First-principles data

the a-Zr0.8Mg0.2O1.8/4H-SiC insulator-semiconductor interface was studied in dielectric-dependent PBE0 (remark: a learned potential made the glass), where its theoretical insulator band gap equals 5.876 eV.